DFT results

formula; symmetry; system; method; remark; result
Ge1 O7 Si1 Sn1 Zr1; P1, No. 1; -; optB88-vdW; doubtful; me* 1.69 m0
Ca6InGaO2; Fm-3m; -; N12; -; density of states within about 0.2 eV of the Fermi energy 0.702 states/eV per atom
Ca2 Ru1; Fm-3m, No. 225; -; DFT (LDA); -; volume per atom 24.7 A^3/atom
Bi1 Sb2 Sc1 Se2 Te4; Pm, No. 6; (010)-plane biaxial strain: +1%; r2SCAN+D3(BJ); -; "elastic strain energy 1.073 meV per atom; half-trace of the in-plane stress tensor (compression negative) 0.541 GPa"